Simulation summary

Compound  Symmetry  Case  Method  Nearest-neighbour Ir–S distance, charge state -2 [Å]  Δr(Ir) from the lattice site, q = -2 [Å]  Nearest-neighbour Ir–S distance, charge state -3 [Å]  Δr(Ir) from the lattice site, q = -3 [Å]
Ge4 S3 Se1  P-1  point defect Ir_{Ge}, ordered alloy, 2i site coordinated by 2 S and 1 Se, mean distance 2.48 Å  HSE06  2.34  0.91  2.32  0.93